* polar o-ZrO₂ co-doped with cation-site Al (6.25%) and anion-site Cl (3.12%), relaxed lattice parameters and positions (zero stress), one Zr₃₀Al₂O₆₂Cl₂ SQS, no configurational averaging: r²SCAN+rVV10 (remark: not checked against measurements) tr(ε∞)/3 4.95
* tetragonal (P42/nmc) Hf0.25Zr0.75O2 with Al on 12.5% of the cation sites and compensating vacancies on 3.12% of the O sites, stress-free, one quasi-random Zr21Hf7Al4O62 cell: PBEsol (remark: not checked against measurements; the tetragonal cell is distorted, and is tetragonal only on average) tr(ε∞)/3 5.18
* t-phase Hf₀.₅Zr₀.₅O₂ (P42/nmc) with 18.8% Tb (cation-site basis) and 4.69% compensating O vacancies (O-site basis), relaxed lattice parameters and positions (zero stress), one Hf₁₃Zr₁₃Tb₆O₆₁ SQS, no configurational averaging: HSE06 (remark: not checked against measurements; the tetragonal cell is distorted, and is tetragonal only on average; nearer to cubic than to tetragonal) tr(ε∞)/3 4.43
* ZrO₂ in the tetragonal P42/nmc structure with Sc replacing 6.25% of the cations and Cl replacing 3.12% of the anions, relaxed lattice parameters and positions (zero stress), one Zr₃₀Sc₂O₆₂Cl₂ SQS, no configurational averaging: LDA (remark: not checked against measurements; the tetragonal cell is distorted, and is tetragonal only on average) tr(ε∞)/3 5.55